Computed values

Compound, Space group, System, Functional, Remark, Result
beta-Si₃N₄ (101̄0) surface bearing 4.5 NH₂ and 4.5 NH per nm², -, "etch step (*N)2SiF2 + HF(g) + NH3(g) → (*N)SiF3 + *NH + NH3(g) (HF breaking the Si-N back bond, with NH3 as the proton's relay; once the site has reacted with 1 HF), surface area of 1.32 nm² per cell", r2SCAN+rVV10, a proton is already shared or passed in the adsorbed state, zero-point correction to the joint adsorption energy of both molecules before they react 0.17 eV
"reaction in water in which H₂O₂, acting with the F⁻ anion, oxidizes the Si–Ge bond of Si(OH)₃-GeH₃ (a molecular model of SiGe)", -, "microsolvated by 3 additional waters, 1 M etchant with its components preassociated, oxidation via a stepwise route", ωB97M-V/SMD//B3LYP-D4, this method missed its lab check, Gibbs energy ΔG of the post-reactive complex relative to the reactants at infinite separation (25 °C) -475.2 kJ/mol
MoCl₅ on Si/Mo(321) at an Si precoverage of 5.4 atoms/nm², -, in-plane cell area 1.11 nm², r2SCAN+rVV10//rev-vdW-DF2, the same calculation in rev-vdW-DF2 missed its lab check on clean surfaces; an adsorbed state may be short-lived; it may split as it lands, adsorption energy E_ads (negative = bound) -4.53 eV
the aqueous oxidation of the Si-B bond of Si(OH)3-BH3⁻ (a cluster model of boron-doped silicon) by HO2⁻, -, "3 further explicit waters, etchant at 1 mol/L, one-step oxidation", LC-ωPBE-D3(BJ)/SMD//B3LYP-D4, this method missed its lab check; continuum solvation is poor at so high a charge, Gibbs free energy of activation ΔG‡ at 25 °C for the greatest climb from the reactants or any previously reached minimum 107.8 kJ/mol; log10 of the Eyring rate constant per bond (s⁻¹) at 25 °C and 1 M etchant -6.1
zinc-blende GeSi, -, "Crᵢ, ordered model, q = +1, spin moment 5 μ_B, without phonon-carrier scattering, n_def = 1×10²⁰ cm⁻³", r2SCAN + T-matrix and Boltzmann transport, "this method missed its lab check on dopants that give free carriers; leaves out scattering by the defect's spin or reorientation; the real, disordered material conducts heat much less well", phonon thermal conductivity at 200 K 85.8 W/m·K; phonon thermal conductivity at 400 K 48.8 W/m·K; phonon thermal conductivity at 600 K 35.9 W/m·K
"trimethylsilylated α-cristobalite SiO₂(101) (2.4 OSiMe3/nm², 2.4 OH/nm²)", -, "C atom (in a molecule with no bond to the surface; bonded to 2 H and 2 C; one of 2 alike) of intact adsorbed BuPO3H2, surface coverage 0.61 nm⁻²", HSE06 ΔSCF on r2SCAN+rVV10 geometries, not checked against measurements; one of several forms of this termination, "core-level C 1s binding-energy shift (relative to C bonded to 2 H and 2 C in gaseous BuPO3H2, a mean over 2 such atoms) -0.64 eV"
(101̄0)-oriented GaN with an otherwise clean surface and +1.5% in-plane biaxial strain, -, "reaction CH3* + H* → CH4(g) (recombinative desorption) at two bonded surface atoms (Ga-CH3 and N-H), A = 1.35 nm² per surface cell", ωB97M-V//r2SCAN+rVV10, not checked against measurements, reaction energy to the separated products 1.71 eV; energy of reaction to the adsorbed products (desorption not included) 1.43 eV; ΔE_des of the gaseous product 0.28 eV
BP (F-43m) at 6.25% Si occupancy of the B site (2.7×10²¹ Si atoms per cm³), -, "periodic charge-neutral doping, pristine r2SCAN lattice constants, SOC not included", LAK on r2SCAN geometries, not checked against measurements; the Fermi level is uncertain, electron Fermi energy referenced to the conduction band edge 0.465 eV
individual gold atom adsorbed on the (110) surface of copper under an equibiaxial compressive strain of 3%, -, -, transition-state theory on RPBE with r2SCAN+rVV10's prefactor, not checked against measurements, hopping rate per path in the second easiest direction at 25 °C 12 s⁻¹; hopping rate per path in the second easiest direction at 100 °C 2300 s⁻¹; hopping rate per path in the second easiest direction at 250 °C 860000 s⁻¹; hopping rate per path in the second easiest direction at 400 °C 2.3e+07 s⁻¹
amorphous ternary oxide containing indium and zinc in a mole ratio of 2 to 1, -, "O atom (bonded to 2 In and 1 Zn; 3.24 Å from the defect) at two interstitial H from a split H2 (charge 0; as one H on metal and a hydroxyl; the metals nearest to either H are Zn at 1.8 Å, In at 2.0 Å, Zn at 2.5 Å, In at 2.6 Å and In at 2.6 Å)", DFT (r2SCAN), such values missed their lab check; a learned potential made the glass, ¹⁷O QCC (C_Q) 4.79 MHz; quadrupolar asymmetry 0.66
ZnS, "F4̄3m, #216", "scandium replacing zinc at the intrinsic stacking fault on the (111) plane, q = +1", HSE06 on r2SCAN geometries, not checked against measurements, "dopant segregation energy at the site closest to the fault plane, taken from the side of the polar fault with the lower dopant energy, negative values meaning segregation is favored -0.046 eV"
fluorinated wurtzite ZnO(101̄0) (F coverage 11.9 nm⁻²), -, "C atom (bonded to H, N and C; one of 2 alike) of intact adsorbed pyridine, surface coverage 0.75 nm⁻²", r2SCAN ΔSCF on r2SCAN+rVV10 geometries, "its lab check passed, but had no case like this; the surface is metastable, as it has a lower form; a bond of the surface opens", "C 1s core-level binding energy (CLBE, from the surface's pre-adsorption vacuum level, aligned to one measured peak) 292.48 eV"
F penetration into NiSi(010) (Ni/Si termination), -, "cell axes with b < a < c, weakest-bound atom of 5.2 F/nm² adsorbed (3 per cell), the other adatoms kept on the surface, from the most stable site within the top 2.15 Å to the most stable site 2.15–4.3 Å below the surface", BEEF-vdW + harmonic transition-state theory on rescaled rev-vdW-DF2 geometries and vibrations, "not checked against measurements; a host atom moved far off its site; metastable, as a structure with a displaced host atom lies lower; a whole plane shifted sideways, so it may depend on the slab's size", decadic logarithm of the 200 °C rate coefficient in s⁻¹ -0.9; decadic logarithm of the 300 °C rate coefficient in s⁻¹ 1.4; decadic logarithm of the 400 °C rate coefficient in s⁻¹ 3.1
MgCl2(10-14), -, "reaction Mg(SCH3)* + Cl* + CH3SH(g) → Mg(SCH3)2* + HCl(g) at a top Mg atom (originally bonded to 5 Cl), 1.56 nm² cell", HSE06-D3(BJ)//r2SCAN+rVV10, not checked against measurements, ΔE_rxn for the ligand-uptake step 0.54 eV
amorphous In-Ga oxide (In:Ga = 1:1), -, "O atom (bonded to 2 In and 1 Ga; 3.76 Å from the defect) at interstitial H (charge -1; as H on metal; nearest metals Ga at 1.8 Å, In at 1.9 Å, In at 3.0 Å, In at 3.6 Å and In at 3.7 Å)", HSE06 on r2SCAN geometries, such values missed their lab check; a learned potential made the glass; usually not the lowest form at this charge; includes a lasting rearrangement of the glass, ¹⁷O QCC (C_Q) -3.68 MHz
"H-passivated InN(0001), except at the reaction site", -, "reaction CH3* + H* → CH4(g) (recombinative desorption) at two neighbouring top atoms (In-CH3 and In-H), θ(H) = 3/4, in-plane cell area 1.30 nm²", RPBE//r2SCAN+rVV10, not checked against measurements, reaction energy to the separated products -0.13 eV
thermal atomic layer deposition of iridium on the Ir(100) surface from Ir(EtCp)(chd) followed by O₃ and then H₂, -, "doses: 10 Pa for 2 s then 100 Pa for 10 s then 100 Pa for 10 s, with 5 s purges, chd: 1,3-cyclohexadiene", a mean-field microkinetic model on r2SCAN+rVV10//rev-vdW-DF2 (worse than guessing on published processes), "this model missed its lab check; the model has no sink for the precursor's carbon, so any that stays limits growth; self-limited growth; the cycles swing, perhaps falsely, and their mean is taken", net number of Ir atoms deposited per unit area per cycle at 200 °C 2.0 atoms/nm²
amorphous InGaZnO4 (cooled at 3 K/ps), -, "In atom (bonded to 5 O; 3.70 Å from the defect) at an O vacancy holding one H (charge +1; as H on metal; the missing O was bonded to 2 In and 2 Zn; nearest metals Zn at 1.9 Å, In at 2.0 Å, Zn at 2.3 Å, In at 2.4 Å and Ga at 3.4 Å)", HSE06 on r2SCAN geometries, "such values missed their lab check, which had only other elements; a learned potential made the glass", C_Q (e²qQ/h) of ¹¹⁵In -269 MHz
GaP, "F4̄3m, #216", "primary knock-on gallium atom, primary knock-on atom with 4 bonds to P, given 14.3 eV of kinetic energy roughly 3° from [110], 38° from head-on with a bonded neighbor, aimed 0.2 Å wide of the Ga atom 3.9 Å ahead, one 144-atom simulation at 0 K", RPBE on r2SCAN geometries, not checked against measurements, maximum potential energy along the trajectory relative to the perfect crystal 9.63 eV
amorphous-state HfOF₂, -, "reaction Hf* + F* + Sn(acac)2(g) → Hf(acac)* + SnF(acac)(g) at a top Hf atom (originally bonded to 6 F), surface area of 1.39 nm² per cell", ωB97M-V//r2SCAN+rVV10, not checked against measurements; one site of one small amorphous model, ΔE_rxn for the ligand-uptake step -0.89 eV
AlF₃, -, "primary knock-on fluorine atom, α-AlF₃ structure, struck atom bonded to 2 Al, 176-atom cell, T = 0 K, recoil along [0.86 0.14 -1 0.32] (four-index hexagonal axes), 29° off the nearest bond vector, passing 0.9 Å from the Al atom 1.6 Å ahead, one 29.7 eV recoil run", DFT (r2SCAN), not checked against measurements, maximum potential energy along the trajectory relative to the perfect crystal 19.44 eV
polar orthorhombic HfO₂, "Pca2₁, #29", "Si_Hf-Si_Hf pair, charge +1, spin 1/2, about C1 symmetry, nucleus: Hf with 7 O at 2.03 to 2.29 Å, 3.71 Å from the atom with the most spin", r2SCAN on HSE06 geometries, "a lower, rearranged state exists; the electron may be partly the host's own; the isotropic part lacks core polarization", ¹⁷⁷Hf Fermi contact hyperfine interaction -5.00 MHz; dipolar ¹⁷⁷Hf hyperfine coupling constant T (A∥ = a_iso + 2T) -0.14 MHz
amorphous In-Ga-Zn oxide (In:Ga:Zn = 1:2:1), -, metal atom (of those within 4 Å) whose 1s level changes most at an O vacancy (charge +2), HSE06 on r2SCAN geometries, "such values missed their lab check, which had only other elements; a learned potential made the glass; some sites aren't minima in HSE06; some sites include a lasting rearrangement of the glass", "average magnitude of C_Q = e²qQ/h for ¹¹⁵In over 6 sites where the species is In 244 MHz; smallest ¹¹⁵In NMR quadrupolar coupling magnitude C_Q among 6 sites where the atom in question is indium 167 MHz; max. absolute ¹¹⁵In QCC (C_Q, 6 In sites) 332 MHz; 1σ variation over 6 In sites in the unsigned ¹¹⁵In NMR quadrupolar coupling C_Q 69 MHz"
CuCl(110) facet, -, "reaction Cu* + Cl* + CH3OH(g) → Cu vacancy + Cu(OCH3)(g) + HCl(g) at a top Cu atom (originally bonded to 3 Cl), surface area of 1.60 nm² per cell", ωB97M-V//r2SCAN+rVV10, "r2SCAN+rVV10 missed its lab check on which materials etch; the whole slab distorted, so it may not be the real surface", energy of the overall reaction per atom removed 4.20 eV
rutile GeO₂, -, "As_Ge-V_O pair, charge 0, spin 1/2, about Cs symmetry, nucleus: Ge with 5 O at 1.87 to 1.96 Å, with the most spin", hybrid DFT (HSE06), this charge is never the stable one, nuclear quadrupole coupling constant C_Q of ⁷³Ge 28.8 MHz; η_EFG 0.71; ∫(ρ↑ − ρ↓) dV over the atom's Voronoi cell 0.405 electrons; s-orbital spin population in the atom's PAW sphere 0.197 electrons; N_p↑ − N_p↓ in the atom's PAW sphere 0.102 electrons; d contribution to the site's PAW-sphere spin magnetisation 0.011 electrons
AlN, -, "Sc_Al-V_Al pair, charge 0, spin 3/2, about Cs symmetry, nucleus: Al with 4 N at 1.86 to 1.89 Å, 3.8 Å from the atom with the most spin, mean of 2 alike", PBEsol on HSE06 geometries, -, ²⁷Al quadrupolar coupling constant -3.13 MHz; ∫(ρ↑ − ρ↓) dV over the atom's Voronoi cell 0.002 electrons
a single Pd adatom at a close-packed step of Ni(100), -, -, transition-state theory on r2SCAN+rVV10 with RPBE's prefactor, this method missed its lab check on barriers, "k_hop,down per path (T = 25 °C) 1.3e-10 s⁻¹; k_hop,down per path (T = 100 °C) 4.1e-06 s⁻¹; k_hop,down per path (T = 250 °C) 0.54 s⁻¹; k_hop,down per path (T = 400 °C) 370 s⁻¹"
product complex for the gas-phase ligand-exchange reaction Ta(CH₃O)₅ + Zn(C₂H₅)₂ → Ta(C₂H₅)(CH₃O)₄ + Zn(C₂H₅)(CH₃O), -, multiplicity: singlet, r2SCAN-D4//ωB97X-D3(BJ), not checked against measurements, "H(298 K) − ΣH(free reactants, 298 K) -68.2 kJ/mol"
N vacancy complexed with H near the interface of coherently strained Al₀.₂₅Ga₀.₇₅N on GaN(0001), -, "1.0 Å into the Al0.25Ga0.75N from interface 1, the Ga face, (0001), of GaN against Al0.25Ga0.75N", hybrid DFT (HSE06), one site in one model; a metastable level; this method missed its lab check, "E_t − E_v (+1/0), GaN 2.13 eV"
metathesis reaction WH₂Br₃ + BH₃ → WH₃Br₂ + BH₂Br in the gas phase, -, -, ωB97X-D3(BJ), -, length of the newly formed W–H bond in the first product 1.68 Å; MBO of the newly formed W–H bond in product 1 0.96; Hirshfeld charge of W in the first product 0.35 e; B–Br internuclear separation for the new bond in the second-listed product 1.89 Å; MBO(B–Br) for the new bond in the second product 1.34; Hirshfeld atomic charge of B in the second reaction product 0.15 e
amorphous ternary oxide containing gallium and zinc in a mole ratio of 2 to 1, -, "O atom (bonded to 2 Ga and 1 Zn; 3.35 Å from the defect) at interstitial H (charge +1; as a hydroxyl; nearest metals Ga at 2.5 Å, Ga at 2.6 Å, Ga at 2.7 Å, Zn at 2.9 Å and Ga at 2.9 Å)", DFT (r2SCAN), "not checked against measurements; a learned potential made the glass; includes a lasting rearrangement of the glass; without the cell's charged background, about 0.2 eV higher per unit of positive charge; with the core hole its sign may differ", initial-state O 1s core-level shift (CLS) from the mean O binding energy in the defect-free film 0.04 eV; initial-state ΔBE(O 1s) vs. the same atom without the defect 0.25 eV
Cu_Ga-H complex near the a-SiO₂/a-InGaZnO₄ interface, -, 2.8 Å from interface 1 on the amorphous InGaZnO₄ side, HISS, one site in one model; not checked against measurements, "E_bind of H (isolated-atom reference, positive = stable against loss of the atom), same charge +2 with and without the atom 5.29 eV; E_bind of H (isolated-atom reference, positive = stable against loss of the atom), same charge +1 with and without the atom 4.11 eV; E_bind of H (isolated-atom reference, positive = stable against loss of the atom), same charge 0 with and without the atom 4.91 eV"